Calculated properties

We ran PBEsol on Hf₀.₅Zr₀.₅O₂:Se in the polar Pca21 orthorhombic phase, 1.56% anion-site substitution (stress-free, one quasi-random Hf16Zr16O63Se cell) (remark: not checked against measurements) and found that its a-axis lattice constant is 5.255 Å, its lattice parameter b is 5.064 Å and its c-axis length is 5.082 Å.
We ran r2SCAN on an O atom (bonded to 2 Ga and 1 Zn; 2.61 Å from the defect) at an O vacancy (charge 0; the missing O was bonded to 2 Ga and 1 Zn; nearest metals Ga at 1.2 Å, Ga at 1.7 Å, Zn at 2.7 Å, Ga at 3.1 Å and Zn at 3.3 Å) in a-GaZnO (Ga:Zn = 1:1) (remark: such values missed their lab check; a learned potential made the glass) and found that its ¹⁷O quadrupolar coupling constant C_Q is 4.16 MHz and its electric-field-gradient (EFG) asymmetry η is 0.87.
When the Ti adatom on a C54 TiSi₂(011) slab terminated by Si atoms (top atoms shifted to the lowest form found in the cut's own cell, with a the shortest axis and c the longest) is calculated with r2SCAN + transition-state theory with r2SCAN vibrations (remark: this method missed its lab check on pure metals' adatoms; its lowest form is Si vacancy plus Si adatom plus Ti adatom; a lower path may exist; a lower form of the defect may exist; uses lower magnetic states in which it wasn't relaxed; this form of the face wouldn't be stable in equilibrium), the log10 of the defect diffusion coefficient along [-100] in cm²/s at 300 °C is -14.1.
We ran RPBE on PBEsol geometries on substitutional Mo (Pt site) at the 1/2⟨110⟩ dislocation of 60° character in cubic Pt in Fm-3m (Burgers vector 1/2⟨110⟩, line along ⟨110⟩, glide plane (111), one defect per 8.3 Å of line) (remark: the same calculation in r2SCAN missed its lab check in other metals; only the best place tried, as it's hardly bound or is repelled) and found that its defect–dislocation binding energy, positive for attraction is -0.04 eV.
We ran rev-vdW-DF2 on r2SCAN+rVV10 geometries on one F atom on a suspended h-BN monolayer with a N-centred tetravacancy (the N and its three nearest neighbours removed) (remark: r2SCAN+rVV10 missed the one such barrier measured; bonds of the sheet break open; partly strain, at r2SCAN+rVV10's lattice constant) and found that its E(TS) − E(sheet) − E(free atom) for passage through the sheet is -2.88 eV, its energy relative to ½ F₂ at the transition state for passing through is -1.70 eV and its energy relative to an adatom on the pristine sheet, at the transition state for passing through is -0.80 eV.
We ran RPBE-D3//r2SCAN+rVV10 on SiMe3(NHSiMe3) adsorbed on fluorinated bixbyite In2O3(111), with 3.4 bridging F per nm² (coverage 0.56 per nm², intact) (remark: not checked against measurements) and found that its adsorbate binding energy Eb (more negative = stronger binding) is -0.78 eV.
When the reaction CH2CH* → CH2C* + H* on Al/Cu-terminated η2-CuAl(001) (axes b < c < a) is calculated with harmonic transition-state theory on RPBE//rev-vdW-DF2, the log10 k_fwd (s⁻¹) at 200 °C is -2.2, the log10 k_fwd (s⁻¹) at 300 °C is 0.5, the log10 k_fwd (s⁻¹) at 400 °C is 2.5 and the log10 of the backward rate constant in site⁻¹ s⁻¹ at 300 °C and unit coverages is 3.0.
When (La, Mo)-codoped t-Hf₀.₅Zr₀.₅O₂ (P42/nmc) with dopants on 12.5% and 6.25% of cation sites, respectively (stress-free, one quasi-random Hf13Zr13La4Mo2O64 cell) is calculated with HSE06 on r2SCAN+rVV10 geometries (remark: not checked against measurements; the tetragonal cell is distorted, and is tetragonal only on average), the calculated band gap (counting any defect levels) is 3.67 eV.